Calculated properties

When the (100) surface plane of perovskite YVO3 (Pnma) (on: cation) is calculated with r²SCAN+U, the energy of adsorption of CO at a metal or metalloid ion site is -0.81 eV. When KAg2AsO4 (I-42m) is calculated with r²SCAN+rVV10, the theoretical bandgap energy is 0.6 eV.